Relaxed structures from a DFT study of these cases:
- an O vacancy with added NH near the interface of amorphous Al2O3 on β-Ga2O3(-201)
- an O vacancy near the interface of amorphous Al2O3 on β-Ga2O3(-201)

They can include metastable forms and reference structures, such as a clean host or a free molecule. Learned potentials proposed many of the starting structures, and made any amorphous part.

A periodic cell (Al48Ga60HNO161, charge +3, net moment 1 μB), relaxed in HSE06:
271
Lattice="10.5862 0 0 0.3246 10.5813 0 0 0 25.3893" pbc="T T T"
Al 0.491 9.941 0.04
Ga 5.977 8.678 0.084
Ga 3.696 6.635 0.268
Ga 7.847 0.144 0.434
Ga 9.894 2.241 0.381
Ga 1.721 4.233 0.429
O 5.466 6.935 0.748
O 3.402 4.839 0.824
O 1.015 2.665 1.043
O 0.451 5.523 1.042
O 7.621 9.06 0.983
O 4.783 9.963 1.083
O 9.605 0.468 1.175
O 6.201 4.023 1.196
O 8.421 6.128 1.154
O 6.672 1.434 1.271
O 3.888 1.9 1.27
O 2.614 7.695 1.276
O 10.499 8.493 1.305
O 1.858 10.428 1.319
O 8.76 3.377 1.359
Ga 6.435 5.881 2.026
Ga 4.335 3.752 2.116
Ga 2.077 1.598 2.24
Ga 1.04 7.184 2.245
Ga 8.69 8.018 2.173
Ga 3.214 9.274 2.167
Ga 5.058 0.788 2.451
Ga 7.26 2.893 2.528
Ga 9.35 4.947 2.476
Ga 10.843 10.099 2.634
O 4.924 5.316 3.127
O 7.11 7.357 3.124
O 2.746 3.209 3.164
O 3.31 0.366 3.303
O 9.888 6.704 3.252
O 5.498 2.513 3.353
O 7.661 4.626 3.368
O 2.064 6.025 3.424
O 4.282 8.176 3.405
O 1.479 8.821 3.408
O 9.246 9.444 3.432
O 0.618 1.077 3.473
O 10.503 3.911 3.533
O 6.455 10.239 3.501
O 8.326 1.754 3.603
Ga 3.767 6.494 3.962
Ga 5.979 8.522 4.005
Ga 1.632 4.357 4.058
Ga 7.789 0.089 4.155
Ga 10.006 2.256 4.156
Ga 9.735 6.857 5.123
Ga 3.169 0.493 5.159
Ga 5.357 2.624 5.212
Ga 7.543 4.745 5.218
Ga 1.358 8.927 5.247
O 4.868 0.936 5.717
O 9.247 5.186 5.726
O 0.823 7.257 5.744
O 7.053 3.061 5.757
O 3.038 9.409 5.755
O 1.464 4.463 5.926
O 3.641 6.583 5.865
O 8.586 8.025 5.943
O 5.839 8.684 5.888
O 7.664 0.235 5.994
O 2.036 1.68 5.974
O 9.85 2.368 6
O 4.2 3.812 5.955
O 6.386 5.931 5.951
O 10.77 10.136 5.986
Ga 4.821 5.361 6.931
Ga 7.024 7.465 6.937
Ga 4.067 8.325 6.933
Ga 0.473 1.106 6.976
Ga 8.078 2 7.011
Ga 2.644 3.228 6.957
Ga 10.26 4.118 6.983
Ga 1.866 6.206 6.951
Ga 9.203 9.56 6.967
Ga 6.224 10.454 6.96
O 9.279 0.75 8.003
O 6.511 1.42 8.003
O 0.88 2.876 7.994
O 8.7 3.548 8.018
O 3.063 4.997 7.983
O 0.316 5.631 8.013
O 5.241 7.101 7.965
O 2.492 7.752 7.957
O 7.421 9.2 7.974
O 4.681 9.868 7.975
O 1.49 0.046 8.238
O 3.667 2.174 8.216
O 5.846 4.306 8.221
O 8.037 6.408 8.225
O 10.22 8.504 8.23
Ga 3.197 0.481 8.737
Ga 1.34 8.931 8.748
Ga 5.355 2.623 8.753
Ga 7.537 4.738 8.78
Ga 9.736 6.823 8.77
Ga 9.148 0.858 9.844
Ga 0.742 2.999 9.834
Ga 2.924 5.109 9.834
Ga 5.117 7.218 9.812
Ga 7.295 9.318 9.816
O 0.234 1.337 10.441
O 2.42 3.447 10.437
O 4.603 5.566 10.434
O 6.792 7.66 10.437
O 8.966 9.771 10.431
O 3.062 0.607 10.615
O 5.229 2.734 10.629
O 3.949 8.39 10.606
O 1.194 9.037 10.622
O 6.133 10.512 10.606
O 8.01 2.055 10.661
O 10.183 4.161 10.692
O 7.429 4.852 10.666
O 1.781 6.276 10.693
O 9.615 6.934 10.656
Ga 1.288 0.233 11.595
Ga 6.411 1.484 11.585
Ga 3.473 2.369 11.643
Ga 8.61 3.599 11.645
Ga 5.626 4.497 11.65
Ga 2.407 7.827 11.628
Ga 10.031 8.688 11.632
Ga 4.571 9.938 11.574
Ga 0.21 5.717 11.665
Ga 7.827 6.58 11.666
O 2.797 9.569 12.628
O 10.639 10.247 12.621
O 4.671 1.135 12.698
O 1.925 1.761 12.658
O 6.816 3.254 12.685
O 4.071 3.918 12.676
O 6.266 6.015 12.715
O 8.476 8.105 12.675
O 7.417 0.426 12.831
O 9.046 5.371 12.778
O 0.599 7.497 12.793
O 5.575 8.879 12.84
O 1.192 4.677 12.948
O 9.593 2.59 12.989
O 3.384 6.821 12.971
Ga 9.132 0.845 13.337
Ga 7.282 9.31 13.279
Ga 0.759 2.96 13.357
Ga 2.905 5.115 13.447
Ga 5.093 7.221 13.444
Al 6.587 3.346 14.42
Al 2.689 9.7 14.369
Al 4.62 1.137 14.476
Al 9.088 5.533 14.534
Al 0.472 7.663 14.569
O 4.33 10.115 14.921
O 6.23 1.711 15.021
O 8.909 0.754 15.146
N 8.256 3.908 15.132
O 2.064 8.232 15.146
O 1.224 0.214 15.15
O 0.858 2.878 15.249
O 5.519 4.516 15.242
O 10.65 6.039 15.243
O 7.174 9.372 15.179
O 3.558 2.289 15.343
O 2.831 5.05 15.274
O 7.907 6.606 15.344
O 5.26 7.334 15.326
O 9.878 8.703 15.468
Al 7.188 0.453 15.947
Al 1.993 1.607 15.903
Al 6.301 6.007 15.94
Al 5.431 9.001 16.138
O 8.435 3.17 16.235
Al 3.999 3.886 16.151
Al 8.27 8.223 16.223
Al 10.36 10.358 16.21
Al 10.176 2.873 16.458
Al 1.494 5.258 16.523
H 9.877 6.628 16.863
Al 2.271 8.384 16.921
O 5.556 0.058 16.956
O 10.574 1.363 17.221
O 10.676 4.315 17.331
O 6.778 8.101 17.345
O 3.886 9.034 17.26
O 8.6 10.414 17.268
O 1.503 6.857 17.41
O 2.562 1.016 17.516
O 2.69 4.246 17.47
O 6.737 5.341 17.521
O 0.965 9.488 17.461
O 9.337 7.061 17.562
O 5.025 3.494 17.69
Al 4.063 0.126 17.886
Al 1.044 0.43 18.31
Al 8.123 5.966 18.357
Al 6.666 3.716 18.563
Al 3.811 4.157 18.791
Al 7.807 0.503 18.889
O 8.479 4.312 18.925
Al 0.541 7.478 18.887
O 6.708 1.917 18.975
Al 10.242 4.225 19.049
Al 6.634 8.32 19.123
O 4.41 0.479 19.62
O 4.074 5.665 19.629
O 10.739 5.84 19.647
O 7.587 6.902 19.706
O 2.122 7.996 19.68
O 4.931 8.39 19.703
O 7.551 9.649 19.757
O 9.168 0.706 19.916
O 0.455 2.938 19.907
O 10.319 8.636 19.937
O 1.192 0.225 19.975
O 3.477 2.944 20.031
Al 5.22 2.092 20.156
O 5.866 3.929 20.223
Al 3.61 7.255 20.168
Al 4.439 9.766 20.791
Al 10.534 1.314 20.949
Al 1.943 3.087 20.867
Al 1.248 9.19 20.928
Al 9.085 9.633 20.93
Al 5.1 5.344 21.181
Al 0.365 5.846 21.41
Al 8.06 6.542 21.401
O 1.719 4.691 21.689
O 9.267 5.242 21.834
O 4.152 6.865 21.805
O 2.961 9.462 21.77
O 5.557 1.658 21.885
O 8.708 8.06 21.95
O 10.634 10.267 21.941
O 1.565 1.842 21.984
O 6.453 6.244 21.979
O 0.959 7.362 22.033
O 5.595 9.397 22.045
O 9.501 2.229 22.248
O 7.86 0.009 22.316
O 4.396 4.314 22.52
Al 6.207 0.14 22.732
Al 5.535 7.685 22.803
Al 8.909 3.742 22.931
Al 5.61 3.098 22.962
Al 2.779 4.779 23.135
Al 9.284 0.674 23.259
O 7.194 3.708 23.485
Al 3.155 9.448 23.577
Al 1.765 1.748 23.712
Al 8.678 8.289 23.711
Al 1.062 7.385 23.774
O 6.957 7.953 23.952
O 3.097 0.57 24.098
O 2.176 3.439 24.125
O 2.333 6.158 24.175
O 9.934 7.042 24.238
O 4.345 8.226 24.155
O 1.579 8.979 24.269
O 0.26 1.047 24.367
O 9.779 4.169 24.403
O 9.451 9.737 24.4
O 5.3 2.415 24.513
O 6.22 10.525 24.467
O 8.28 1.67 24.675
Al 4.511 0.932 25.209
Al 6.89 2.866 25.261
Al 9.628 5.668 25.305

A periodic cell (Al48Ga60HNO161, charge +4), relaxed in HSE06:
271
Lattice="10.5862 0 0 0.3246 10.5813 0 0 0 25.3893" pbc="T T T"
Al 0.485 9.932 0.042
Ga 5.973 8.672 0.092
Ga 3.693 6.627 0.273
Ga 7.841 0.137 0.436
Ga 9.891 2.231 0.384
Ga 1.715 4.226 0.432
O 3.397 4.832 0.823
O 5.462 6.93 0.751
O 1.011 2.657 1.044
O 0.443 5.515 1.044
O 7.617 9.054 0.987
O 4.78 9.958 1.086
O 9.599 0.462 1.177
O 6.197 4.018 1.198
O 8.417 6.123 1.153
O 6.67 1.429 1.273
O 3.884 1.895 1.273
O 2.61 7.691 1.275
O 10.495 8.488 1.304
O 1.854 10.424 1.32
O 8.756 3.372 1.354
Ga 6.435 5.876 2.026
Ga 4.333 3.747 2.115
Ga 2.075 1.594 2.241
Ga 1.036 7.18 2.243
Ga 8.688 8.013 2.174
Ga 3.21 9.27 2.166
Ga 5.056 0.785 2.451
Ga 7.258 2.89 2.527
Ga 9.35 4.942 2.471
Ga 10.841 10.096 2.634
O 4.922 5.311 3.128
O 7.109 7.352 3.127
O 2.744 3.205 3.166
O 3.309 0.362 3.305
O 9.887 6.701 3.25
O 5.497 2.509 3.353
O 7.662 4.622 3.366
O 2.059 6.025 3.427
O 4.278 8.176 3.408
O 1.478 8.818 3.407
O 9.246 9.44 3.436
O 0.618 1.072 3.477
O 10.499 3.91 3.536
O 6.453 10.239 3.506
O 8.323 1.755 3.608
Ga 3.764 6.491 3.956
Ga 5.977 8.52 3.998
Ga 1.63 4.355 4.053
Ga 7.789 0.088 4.151
Ga 10.005 2.253 4.154
Ga 9.737 6.857 5.117
Ga 3.172 0.493 5.156
Ga 5.36 2.624 5.207
Ga 7.546 4.745 5.211
Ga 1.361 8.927 5.242
O 4.866 0.941 5.727
O 9.245 5.19 5.734
O 7.052 3.066 5.767
O 0.819 7.262 5.752
O 3.035 9.415 5.765
O 1.463 4.462 5.927
O 3.639 6.585 5.864
O 8.591 8.025 5.944
O 5.839 8.687 5.887
O 7.668 0.239 5.994
O 2.042 1.678 5.98
O 9.854 2.368 6.003
O 4.204 3.811 5.956
O 6.391 5.93 5.951
O 10.776 10.136 5.991
Ga 2.647 3.229 6.949
Ga 4.821 5.364 6.918
Ga 1.869 6.208 6.944
Ga 7.026 7.468 6.923
Ga 4.069 8.327 6.926
Ga 0.478 1.106 6.972
Ga 8.083 2 7.007
Ga 10.265 4.119 6.977
Ga 9.207 9.561 6.958
Ga 6.227 10.457 6.955
O 9.285 0.753 8.008
O 6.52 1.419 8.014
O 0.887 2.877 7.997
O 8.708 3.546 8.026
O 3.064 4.998 7.978
O 0.322 5.629 8.02
O 5.242 7.104 7.958
O 2.497 7.751 7.965
O 7.426 9.205 7.969
O 4.688 9.867 7.984
O 3.664 2.183 8.229
O 5.84 4.316 8.226
O 8.033 6.421 8.229
O 10.218 8.516 8.239
O 1.487 0.057 8.257
Ga 3.202 0.484 8.731
Ga 5.358 2.627 8.74
Ga 1.343 8.935 8.743
Ga 7.538 4.744 8.752
Ga 9.739 6.829 8.752
Ga 9.163 0.856 9.84
Ga 0.761 2.997 9.828
Ga 2.925 5.118 9.818
Ga 5.114 7.231 9.794
Ga 7.301 9.328 9.8
O 4.597 5.584 10.437
O 6.784 7.677 10.437
O 8.962 9.781 10.449
O 0.234 1.353 10.47
O 2.428 3.465 10.461
O 3.071 0.619 10.622
O 5.243 2.745 10.629
O 7.435 4.856 10.649
O 9.618 6.939 10.648
O 3.951 8.398 10.605
O 1.193 9.048 10.628
O 6.144 10.516 10.611
O 8.039 2.046 10.698
O 10.205 4.145 10.717
O 1.787 6.285 10.691
Ga 1.296 0.237 11.594
Ga 6.422 1.48 11.575
Ga 3.487 2.376 11.642
Ga 8.616 3.611 11.63
Ga 5.635 4.511 11.61
Ga 0.225 5.723 11.643
Ga 7.828 6.592 11.626
Ga 2.412 7.835 11.621
Ga 10.037 8.697 11.63
Ga 4.578 9.941 11.562
O 2.799 9.576 12.627
O 10.635 10.27 12.636
O 4.689 1.149 12.699
O 1.931 1.771 12.671
O 6.831 3.273 12.675
O 4.112 3.918 12.711
O 9.051 5.38 12.742
O 6.279 6.015 12.706
O 8.485 8.091 12.687
O 0.599 7.513 12.795
O 5.575 8.892 12.844
O 7.413 0.436 12.86
O 1.199 4.694 12.962
O 3.387 6.828 12.968
O 9.555 2.657 13.103
Ga 9.128 0.864 13.349
Ga 7.289 9.305 13.269
Ga 0.768 2.975 13.352
Ga 2.92 5.122 13.448
Ga 5.101 7.222 13.424
Al 6.454 3.385 14.36
Al 2.687 9.703 14.363
Al 4.641 1.136 14.468
Al 9.11 5.649 14.456
Al 0.487 7.695 14.565
O 4.319 10.137 14.923
O 6.243 1.749 15.028
N 8.254 3.918 15.06
O 1.225 0.223 15.15
O 8.904 0.796 15.178
O 10.649 6.065 15.226
O 2.072 8.241 15.155
O 7.17 9.368 15.175
O 3.607 2.31 15.336
O 0.927 2.873 15.26
O 5.525 4.566 15.271
O 2.84 5.068 15.282
O 5.241 7.357 15.311
O 7.902 6.583 15.35
O 9.875 8.719 15.46
Al 7.166 0.438 15.946
Al 2.07 1.585 15.863
O 8.537 3.142 15.966
Al 6.282 6.077 15.992
Al 5.412 9.009 16.128
Al 3.996 3.909 16.173
Al 10.357 10.36 16.227
Al 8.276 8.259 16.264
Al 10.306 2.868 16.492
Al 1.507 5.284 16.527
O 5.551 0.063 16.942
H 9.869 6.646 16.859
Al 2.267 8.396 16.933
O 10.518 1.357 17.267
O 10.657 4.341 17.327
O 6.745 8.059 17.334
O 3.884 9.046 17.259
O 8.578 10.347 17.256
O 1.489 6.869 17.41
O 2.559 1.027 17.506
O 2.673 4.253 17.48
O 6.765 5.312 17.514
O 0.965 9.506 17.454
O 9.32 7.07 17.554
O 5.013 3.511 17.7
Al 4.061 0.129 17.893
Al 1.042 0.438 18.32
Al 8.141 5.945 18.365
Al 6.642 3.711 18.597
Al 3.792 4.152 18.808
Al 7.799 0.478 18.892
O 8.485 4.265 18.88
Al 0.545 7.468 18.908
O 6.701 1.904 18.956
Al 10.243 4.211 19.067
Al 6.619 8.289 19.131
O 4.409 0.468 19.62
O 4.073 5.657 19.638
O 10.721 5.831 19.648
O 7.581 6.871 19.706
O 2.121 7.987 19.677
O 4.921 8.376 19.704
O 7.544 9.621 19.745
O 9.164 0.689 19.907
O 0.466 2.92 19.892
O 10.315 8.628 19.936
O 1.195 0.213 19.979
O 3.471 2.928 20.033
Al 5.209 2.076 20.17
O 5.862 3.914 20.238
Al 3.602 7.245 20.187
Al 4.436 9.754 20.797
Al 1.939 3.073 20.88
Al 1.245 9.18 20.94
Al 9.081 9.618 20.938
Al 10.529 1.295 20.957
Al 5.092 5.336 21.2
Al 0.355 5.836 21.421
Al 8.052 6.531 21.414
O 1.711 4.681 21.687
O 9.258 5.225 21.823
O 4.144 6.853 21.818
O 2.958 9.447 21.772
O 5.55 1.644 21.889
O 10.627 10.254 21.939
O 1.554 1.827 21.989
O 6.445 6.237 21.983
O 0.955 7.356 22.029
O 8.704 8.049 21.951
O 5.597 9.384 22.043
O 9.493 2.217 22.24
O 7.855 0.001 22.308
O 4.385 4.298 22.521
Al 6.204 0.127 22.739
Al 5.53 7.678 22.816
Al 8.9 3.726 22.934
Al 5.602 3.086 22.97
Al 2.771 4.77 23.141
Al 9.275 0.666 23.265
O 7.186 3.7 23.482
Al 3.15 9.44 23.585
Al 1.759 1.739 23.72
Al 8.673 8.279 23.718
Al 1.058 7.378 23.776
O 6.954 7.944 23.956
O 3.093 0.562 24.099
O 2.168 3.43 24.126
O 2.326 6.151 24.174
O 9.93 7.031 24.233
O 4.341 8.22 24.158
O 1.572 8.973 24.267
O 0.252 1.038 24.366
O 9.776 4.163 24.396
O 9.444 9.73 24.399
O 5.296 2.405 24.519
O 6.217 10.515 24.471
O 8.274 1.662 24.672
Al 4.505 0.923 25.214
Al 6.886 2.859 25.266
Al 9.622 5.658 25.304

A periodic cell (Al48Ga60HNO161, charge +4, net moment 2 μB), relaxed in HSE06:
271
Lattice="10.5862 0 0 0.3246 10.5813 0 0 0 25.3893" pbc="T T T"
Al 0.486 9.927 0.04
Ga 5.975 8.668 0.095
Ga 3.695 6.626 0.268
Ga 7.845 0.134 0.436
Ga 9.894 2.229 0.382
Ga 1.719 4.223 0.426
O 3.401 4.83 0.82
O 5.464 6.926 0.752
O 1.016 2.654 1.04
O 0.445 5.509 1.043
O 7.621 9.05 0.987
O 4.782 9.954 1.086
O 9.602 0.458 1.175
O 6.201 4.013 1.196
O 8.418 6.118 1.154
O 6.674 1.425 1.272
O 3.887 1.89 1.271
O 2.614 7.686 1.275
O 10.498 8.484 1.304
O 1.857 10.419 1.317
O 8.763 3.368 1.357
Ga 6.44 5.872 2.025
Ga 4.337 3.745 2.113
Ga 2.079 1.591 2.238
Ga 1.04 7.175 2.241
Ga 8.692 8.009 2.175
Ga 3.213 9.266 2.166
Ga 5.06 0.782 2.45
Ga 7.263 2.886 2.526
Ga 9.356 4.937 2.471
Ga 10.845 10.092 2.633
O 4.926 5.307 3.127
O 7.113 7.349 3.128
O 2.749 3.201 3.165
O 3.313 0.359 3.304
O 9.891 6.696 3.25
O 5.502 2.506 3.353
O 7.666 4.618 3.366
O 2.063 6.021 3.427
O 4.282 8.172 3.409
O 1.483 8.814 3.406
O 9.25 9.436 3.436
O 0.622 1.068 3.475
O 10.504 3.906 3.539
O 6.457 10.236 3.506
O 8.328 1.751 3.609
Ga 3.769 6.487 3.954
Ga 5.981 8.517 3.998
Ga 1.635 4.351 4.053
Ga 7.793 0.084 4.151
Ga 10.01 2.248 4.155
Ga 9.744 6.852 5.117
Ga 3.177 0.489 5.155
Ga 5.366 2.619 5.206
Ga 7.553 4.739 5.211
Ga 1.367 8.923 5.241
O 4.871 0.936 5.728
O 9.251 5.185 5.735
O 7.057 3.061 5.768
O 0.826 7.258 5.752
O 3.041 9.41 5.765
O 1.47 4.457 5.928
O 3.646 6.58 5.865
O 8.599 8.02 5.945
O 5.845 8.682 5.888
O 7.674 0.234 5.995
O 2.048 1.673 5.982
O 9.862 2.362 6.004
O 4.21 3.805 5.958
O 6.398 5.924 5.954
O 10.783 10.132 5.992
Ga 4.827 5.359 6.919
Ga 1.875 6.205 6.944
Ga 7.033 7.464 6.923
Ga 4.075 8.323 6.927
Ga 0.486 1.101 6.974
Ga 8.09 1.994 7.007
Ga 2.653 3.223 6.95
Ga 10.274 4.114 6.977
Ga 9.215 9.557 6.958
Ga 6.233 10.452 6.954
O 9.292 0.746 8.01
O 6.524 1.414 8.013
O 0.897 2.874 8.001
O 8.715 3.541 8.021
O 3.07 4.994 7.981
O 0.328 5.626 8.019
O 5.248 7.099 7.959
O 2.503 7.747 7.967
O 7.433 9.201 7.97
O 4.695 9.862 7.985
O 3.668 2.179 8.234
O 5.844 4.311 8.229
O 8.04 6.418 8.231
O 10.225 8.514 8.243
O 1.496 0.051 8.258
Ga 3.209 0.478 8.735
Ga 5.364 2.622 8.74
Ga 7.545 4.738 8.745
Ga 1.35 8.931 8.748
Ga 9.747 6.825 8.753
Ga 9.173 0.85 9.844
Ga 0.773 2.994 9.833
Ga 2.928 5.117 9.819
Ga 5.115 7.231 9.794
Ga 7.308 9.327 9.799
O 4.599 5.583 10.442
O 6.787 7.678 10.437
O 0.247 1.346 10.468
O 2.44 3.465 10.476
O 8.966 9.776 10.461
O 3.081 0.613 10.626
O 5.248 2.74 10.632
O 7.44 4.851 10.641
O 3.955 8.396 10.608
O 1.196 9.049 10.633
O 6.151 10.511 10.614
O 8.036 2.045 10.676
O 10.212 4.155 10.7
O 1.791 6.289 10.685
O 9.622 6.94 10.65
Ga 1.3 0.235 11.602
Ga 6.437 1.471 11.573
Ga 3.504 2.366 11.647
Ga 8.634 3.597 11.625
Ga 5.652 4.509 11.594
Ga 0.235 5.722 11.644
Ga 7.833 6.585 11.604
Ga 2.417 7.832 11.626
Ga 10.044 8.695 11.641
Ga 4.585 9.935 11.566
O 2.801 9.569 12.631
O 4.704 1.144 12.705
O 1.956 1.762 12.679
O 6.851 3.272 12.659
O 9.044 5.377 12.733
O 6.292 6.009 12.713
O 8.493 8.065 12.715
O 10.639 10.262 12.656
O 4.157 3.903 12.751
O 0.604 7.509 12.797
O 5.585 8.885 12.843
O 7.428 0.43 12.865
O 1.221 4.69 12.946
O 9.601 2.619 13.022
O 3.397 6.816 12.967
Ga 0.78 2.974 13.336
Ga 7.298 9.299 13.277
Ga 9.137 0.872 13.369
Ga 5.108 7.219 13.432
Ga 2.934 5.112 13.455
Al 6.366 3.399 14.306
Al 9.016 5.808 14.409
Al 2.673 9.701 14.365
Al 4.628 1.133 14.476
Al 0.476 7.705 14.57
O 4.301 10.139 14.923
O 6.227 1.779 15.019
N 8.209 3.982 15.059
O 1.209 0.221 15.157
O 8.903 0.876 15.212
O 0.898 2.854 15.241
O 10.567 6.093 15.209
O 2.063 8.24 15.158
O 7.149 9.409 15.172
O 3.597 2.314 15.343
O 5.521 4.59 15.278
O 2.817 5.05 15.288
O 5.212 7.372 15.32
O 7.857 6.703 15.365
O 9.866 8.756 15.446
Al 7.149 0.467 15.94
Al 2.053 1.594 15.865
Al 6.276 6.115 16.015
O 8.5 3.421 16.119
Al 5.396 9.026 16.132
Al 3.996 3.911 16.186
Al 10.371 10.371 16.207
Al 8.263 8.347 16.306
Al 10.234 2.823 16.433
Al 1.502 5.253 16.551
H 9.838 6.671 16.833
O 5.527 0.099 16.928
Al 2.261 8.39 16.939
O 8.552 10.301 17.24
O 10.492 1.347 17.269
O 10.673 4.28 17.309
O 6.711 8.097 17.345
O 3.871 9.06 17.265
O 1.474 6.857 17.396
O 2.538 1.038 17.508
O 2.692 4.26 17.498
O 6.755 5.346 17.533
O 0.958 9.501 17.454
O 9.32 7.087 17.56
O 5.026 3.511 17.698
Al 4.044 0.145 17.892
Al 1.024 0.437 18.322
Al 8.148 5.954 18.375
Al 6.657 3.719 18.591
Al 3.815 4.153 18.821
Al 7.797 0.466 18.887
O 6.715 1.903 18.945
O 8.485 4.277 18.895
Al 0.525 7.458 18.894
Al 10.246 4.188 19.044
Al 6.602 8.291 19.142
O 4.41 0.468 19.619
O 4.077 5.661 19.646
O 10.719 5.813 19.631
O 7.581 6.883 19.711
O 2.108 7.972 19.668
O 4.906 8.374 19.715
O 7.534 9.622 19.751
O 9.167 0.678 19.895
O 0.465 2.905 19.89
O 10.305 8.616 19.934
O 1.195 0.201 19.977
O 3.477 2.923 20.034
Al 5.218 2.075 20.165
O 5.861 3.912 20.229
Al 3.59 7.244 20.199
Al 4.429 9.757 20.798
Al 1.941 3.063 20.873
Al 1.238 9.167 20.933
Al 9.076 9.612 20.939
Al 10.529 1.288 20.954
Al 5.093 5.336 21.201
Al 0.354 5.824 21.406
Al 8.052 6.53 21.415
O 1.712 4.673 21.678
O 9.257 5.223 21.823
O 4.138 6.846 21.828
O 2.951 9.435 21.768
O 5.554 1.642 21.885
O 10.624 10.247 21.935
O 1.557 1.819 21.985
O 6.444 6.237 21.983
O 0.951 7.344 22.022
O 8.701 8.048 21.956
O 5.588 9.384 22.047
O 9.493 2.212 22.236
O 7.853 0 22.306
O 4.387 4.293 22.519
Al 6.202 0.124 22.738
Al 5.526 7.675 22.818
Al 8.901 3.722 22.931
Al 5.602 3.082 22.968
Al 2.77 4.766 23.134
Al 9.274 0.662 23.262
O 7.187 3.695 23.479
Al 3.147 9.432 23.582
Al 1.76 1.733 23.716
Al 8.671 8.274 23.722
Al 1.053 7.369 23.768
O 6.951 7.941 23.957
O 3.093 0.555 24.096
O 2.169 3.425 24.12
O 2.321 6.144 24.172
O 9.927 7.026 24.234
O 4.337 8.213 24.162
O 1.568 8.964 24.263
O 0.253 1.033 24.363
O 9.776 4.157 24.396
O 9.443 9.727 24.399
O 5.296 2.398 24.516
O 6.219 10.511 24.471
O 8.276 1.659 24.671
Al 4.505 0.917 25.212
Al 6.886 2.853 25.263
Al 9.623 5.652 25.303
